1. CTe2 (carbon ditelluride) in Pa-3, No. 205: HSE06+D3 (remark: doubtful: two programs disagree under rev-vdW-DF2) computed bandgap energy 2.12 eV
2. KAg3HfTe4 in P-43m, No. 215: HSE06 computed bandgap energy 2.28 eV
3. Hf3TiO2 in C2/m, No. 12: r²SCAN+D3(BJ) computed bandgap energy 0.00 eV
4. 1T-Sc2CCl2: HISS computed bandgap energy 2.03 eV
5. Ru4Ni5 in I4/mmm, No. 139, in the Fe4Ni5 lattice: HSE06 (remark: doubtful: it relaxed to a cell whose proportions differ from the given one's by over 8%) computed bandgap energy 0.00 eV
6. In3Se in R-3m, No. 166: HSEsol computed bandgap energy 0.00 eV
7. CaCdZn2O4 in P3m1, No. 156: LDA computed bandgap energy 0.76 eV
8. ZnHg2S2Se in Cmc21, No. 36, in the CdHg2S2Se lattice: SOGGA11 computed bandgap energy 0.65 eV
9. CS2 in P42/mnm, at 4 GPa: rVV10 computed bandgap energy 1.76 eV
10. LuHI2 in P63/mmc, No. 194, ε = +1.6% along [11-20], all other strain components zero: ωB97X computed bandgap energy 8.08 eV
11. Co7Pd in P-6m2, +0.5% biaxial strain in the (10-10) plane: r²SCAN computed bandgap energy 0.00 eV
12. NbAl5 in R32, No. 155: r²SCAN computed bandgap energy 0.00 eV